Computed values

formula; system; method; remark; C_Q(¹⁷O) [MHz]
InGaZnO₄ in the amorphous phase; "O atom (bonded to 3 In and 1 Ga; 3.69 Å from the defect) at interstitial H (charge +1; as a hydroxyl; nearest metals Ga at 2.5 Å, In at 2.6 Å, In at 2.7 Å, In at 2.9 Å and Ga at 2.9 Å)"; HSE06 on r2SCAN geometries; "such values missed their lab check; a learned potential made the glass; includes a lasting rearrangement of the glass"; 2.78